DFT results

Task: estimate the HSE06 on r²SCAN geometries result for a Zn atom (bonded to 4 O; to 5 O without the defect; 2.42 Å from the defect) at an O vacancy holding two H (charge 0; as two H on metals; the missing O was bonded to 1 Ga and 3 Zn; nearest metals Ga at 1.7 Å, Zn at 2.2 Å, Zn at 2.4 Å, Zn at 2.5 Å and Zn at 3.3 Å) in a-GaZnO (Ga:Zn = 1:2) (remark: such values missed their lab check; a learned potential made the glass; includes a lasting rearrangement of the glass).
Answer: quadrupole coupling C_Q of ⁶⁷Zn 23.6 MHz

Q: What does HSE06 on r²SCAN geometries give for a Zn atom (bonded to 4 O; 3.20 Å from the defect) at interstitial H (charge -1; as H on metal; nearest metals Zn at 1.6 Å, Zn at 1.8 Å, Ga at 2.9 Å, Zn at 3.2 Å and Zn at 3.3 Å) in amorphous Ga-Zn oxide (Ga:Zn = 1:1) (remark: such values missed their lab check; a learned potential made the glass; usually not the lowest form at this charge)?
A: The quadrupole coupling C_Q of ⁶⁷Zn is 18.4 MHz.

Task: estimate the HSE06 on r²SCAN geometries result for a Zn atom (bonded to 4 O; 2.73 Å from the defect) at interstitial H (charge +1; as a hydroxyl; nearest metals Zn at 2.4 Å, Zn at 2.4 Å, Zn at 2.5 Å, Zn at 2.5 Å and Zn at 2.7 Å) in a-GaZnO (Ga:Zn = 1:5) (remark: such values missed their lab check; a learned potential made the glass).
Answer: quadrupole coupling C_Q of ⁶⁷Zn 25.2 MHz

Task: estimate the LAK on r²SCAN geometries result for a Zn atom (bonded to 5 O; to 4 O without the defect; 2.62 Å from the defect) at interstitial H (charge -1; as a hydroxyl; nearest metals Zn at 2.2 Å, Zn at 2.5 Å, Zn at 2.6 Å, In at 2.8 Å and In at 2.9 Å) in a-InZnO (In:Zn = 1:2) (remark: such values missed their lab check; a learned potential made the glass; it may ionize in a larger cell; metals trap two of the electrons, and in HSE06 such forms are almost never as stable as charge +1).
Answer: quadrupole coupling C_Q of ⁶⁷Zn 16.3 MHz